{"formula": "Cl1 F1 Ge1 S1", "sg": "Pna21", "case": "(031) face", "xc": "r2SCAN", "specific surface energy [J m⁻²]": 0.03}
{"formula": "Hf7 N6 Pt2", "sg": "R-3m", "xc": "r2SCAN", "bulk modulus B [GPa]": 236}